| crystal | system | functional | remark | result |
|---|---|---|---|---|
| Si-I | point defect Au_{Si}, total magnetic moment 1 μB for q = 0 and 0 μB for q = -1 | DFT-r2SCAN | the spin is unsure; such values missed their lab check | relaxation energy in charge state 0, from the equilibrium geometry of charge state -1 0.07 eV; Huang–Rhys S of the final charge state 0 after a vertical transition at the geometry of charge state -1 3.8; effective harmonic phonon energy of the q = 0 potential energy curve in the 0/-1 configuration coordinate diagram 19 meV; relaxation energy in charge state -1, from the equilibrium geometry of charge state 0 0.10 eV; Huang–Rhys S of the final charge state -1 after a vertical transition at the geometry of charge state 0 4.9; effective harmonic phonon energy of the q = -1 potential energy curve in the 0/-1 configuration coordinate diagram 20 meV |
| dissociative electron attachment to gas-phase MnOBr2 yielding MnBr2⁻ + O | - | r2SCAN-D4//ωB97X-D3(BJ) | not checked against measurements | thermodynamic threshold energy at 0 K 1.90 eV |